Calculated properties

| crystal | symmetry | system | method | μ(W) [μB] |
|---|---|---|---|---|
| copper (Cu) | Fm$\bar{3}$m, no. 225 | W solute atom at the (111) surface, unreconstructed vicinal (332) surface, close-packed B-type steps (triangular microfacet), terrace width 11.7 Å, W adatom in an fcc hollow site on the terrace, one per 7.6 Å of step length | DFT (PBEsol) | 2.3 |